[r2SCAN] tetragonal Pd₁₂Cu₃Ga (P4/mmm, tetragonal): real part ε1 of the complex permittivity for 633 nm light = -13, imaginary permittivity ε″ at 633 nm = 18
[r2SCAN] rhombohedral Sr₂LaCu₉ (R-3m, rhombohedral): real part ε1 of the complex permittivity for 633 nm light = -7.7, imaginary permittivity ε″ at 633 nm = 13
[r²SCAN+rVV10] monoclinic BaAu₂SnBi (P2₁/m, monoclinic): real part ε1 of the complex permittivity for 633 nm light = -0.27, imaginary permittivity ε″ at 633 nm = 14
[r2SCAN] tetragonal YAgAl₃ (I-4m2, tetragonal): real part ε1 of the complex permittivity for 633 nm light = 3.6, imaginary permittivity ε″ at 633 nm = 23